{"formula": "CuH", "sg": "P63mc", "case": "(10-10) surface, ending in CuH over CuH", "xc": "r2SCAN", "shift of the outer Cu atoms toward the vacuum, relative to the slab midplane [Å]": -0.41, "shift of the outer H atoms toward the vacuum, relative to the slab midplane [Å]": 0.16}
{"formula": "epsilon-Fe2N-type W2C", "case": "(0001) face, half a layer of C termination above 3 W", "xc": "r2SCAN", "shift of the outer C atoms toward the vacuum, relative to the slab midplane [Å]": -0.17}
{"formula": "CuMoF6", "sg": "P-1", "case": "(011) surface, ending in half a plane of Cu over F", "xc": "r2SCAN+U", "shift of the outer Cu atoms toward the vacuum, relative to the slab midplane [Å]": -1.22}
{"formula": "La3NbO7", "sg": "Pnma", "case": "(010) surface, ending in La over 2 O", "xc": "r2SCAN", "shift of the outer La atoms toward the vacuum, relative to the slab midplane [Å]": -0.30}
{"formula": "rubidium lead oxide Rb2Pb4O7", "sg": "P-1", "case": "(001) face, 2 O termination above Pb2O", "xc": "r2SCAN", "shift of the outer O atoms toward the vacuum, relative to the slab midplane [Å]": 0.04}
{"formula": "Dy4B4O11F2", "sg": "C2/c", "case": "(20-1) face, BOF termination above O", "xc": "r2SCAN", "shift of the outer B atoms toward the vacuum, relative to the slab midplane [Å]": -0.42, "shift of the outer O atoms toward the vacuum, relative to the slab midplane [Å]": -0.29, "shift of the outer F atoms toward the vacuum, relative to the slab midplane [Å]": -0.07}
{"formula": "Ba3P6O6N8", "sg": "P-3", "case": "(10-10) face, P termination above O", "xc": "r2SCAN", "shift of the outer P atoms toward the vacuum, relative to the slab midplane [Å]": -0.36}
{"formula": "magnesium cadmium telluride MgCd3Te4", "sg": "I-42m", "case": "(001) face, half a layer of Cd termination above 2 Te", "xc": "r2SCAN+rVV10", "shift of the outer Cd atoms toward the vacuum, relative to the slab midplane [Å]": -1.51}
{"formula": "In3AsP2", "sg": "Cc", "case": "(010) surface, ending in In2AsP over In2P2", "xc": "r2SCAN+rVV10", "shift of the outer In atoms toward the vacuum, relative to the slab midplane [Å]": -0.45, "shift of the outer As atoms toward the vacuum, relative to the slab midplane [Å]": 0.29, "shift of the outer P atoms toward the vacuum, relative to the slab midplane [Å]": 0.21}
{"formula": "intermetallic Rb3AuPb4", "sg": "Pmmn", "case": "(110) face, half a layer of Rb termination above Rb and Pb", "xc": "r2SCAN", "shift of the outer Rb atoms toward the vacuum, relative to the slab midplane [Å]": -0.36}
{"formula": "zinc tungsten nitride Zn3WN4", "sg": "Pmn21", "case": "(010) face, Zn2N2 termination above ZnWN", "xc": "r2SCAN", "shift of the outer N atoms toward the vacuum, relative to the slab midplane [Å]": -0.04, "shift of the outer Zn atoms toward the vacuum, relative to the slab midplane [Å]": -0.31}
{"formula": "LuTe3", "sg": "Cmcm", "case": "(010) surface, ending in 2 Te over Lu", "xc": "r2SCAN+rVV10", "shift of the outer Te atoms toward the vacuum, relative to the slab midplane [Å]": 0.01}
{"formula": "TmN", "sg": "Fm-3m", "case": "(110) surface, ending in TmN over TmN", "xc": "r2SCAN", "shift of the outer Tm atoms toward the vacuum, relative to the slab midplane [Å]": -0.10, "shift of the outer N atoms toward the vacuum, relative to the slab midplane [Å]": -0.16}
{"formula": "hafnium nitride Hf4N", "sg": "Pm-3m", "case": "(110) face, half a layer of Hf2N termination above 2 Hf", "xc": "r2SCAN", "shift of the outer N atoms toward the vacuum, relative to the slab midplane [Å]": -0.96}
{"formula": "omeiite (OsAs2)", "case": "(101) face, As termination above Os", "xc": "r2SCAN", "shift of the outer As atoms toward the vacuum, relative to the slab midplane [Å]": -0.07}
{"formula": "palladium mercury selenide Pd5HgSe", "sg": "P4/mmm", "case": "(100) face, half a layer of Pd2Hg termination above Pd3Se", "xc": "r2SCAN", "shift of the outer Pd atoms toward the vacuum, relative to the slab midplane [Å]": -0.20, "shift of the outer Hg atoms toward the vacuum, relative to the slab midplane [Å]": 0.08}